According to PBEsol on HSE06 geometries, Y on the La site complexed with Al on the La site in hexagonal La₂O₃ (P-3m1) (charge +1, spin 1/2, about C1 symmetry, nucleus: La with 7 O at 2.35 to 2.69 Å, 2.6 Å from the atom with the most spin) (remark: a lower, rearranged state exists; the isotropic part lacks core polarization) has an isotropic HFCC for lanthanum-139 of -25.5 MHz and a b(¹³⁹La) (A∥ = a_iso + 2b) of 5.16 MHz.